DFT results

According to r2SCAN, Cu2TlAlSeS3 (space group P1) has a lattice constant a of 5.519 Å, a lattice constant b of 5.521 Å, a unit-cell parameter c of 6.743 Å, a mass per unit volume of 5.269 g/cm^3 and a mean nearest-neighbor separation of 2.335 Å.

At the r2SCAN level, LiPtTi4 (space group P4/mmm, no. 123) (-2.4% equibiaxial strain in (110)) shows a lattice constant a of 3.046 Å, a unit-cell parameter c of 10.50 Å, a mass per unit volume of 6.713 g/cm^3, a mean nearest-neighbor separation of 2.716 Å, a shortest center-to-vertex distance in the Ti coordination polyhedron of 2.673 Å and a d_max from Ti to its first coordination shell of 3.368 Å.

At the r2SCAN level, ordered Cd0.5Zn0.5SnSb0.5P1.5 (space group P1, no. 1) (pressure: 8 GPa) shows a lattice constant a of 5.717 Å, a lattice constant b of 5.760 Å, a unit-cell parameter c of 6.964 Å, a mass per unit volume of 5.563 g/cm^3, a mean nearest-neighbor separation of 2.393 Å and a ⟨d⟩ from the Sn site to its 4 NNs of 2.529 Å.

According to r2SCAN, CaRb2Cl2I2 (space group I4/mmm, no. 139) (+2% equibiaxial strain in (001)) has a lattice constant a of 5.486 Å, a unit-cell parameter c of 18.43 Å, a mass per unit volume of 3.207 g/cm^3, a mean nearest-neighbor separation of 3.106 Å, a shortest center-to-vertex distance in the Ca coordination polyhedron of 2.743 Å and a d_max from Ca to its first coordination shell of 2.743 Å.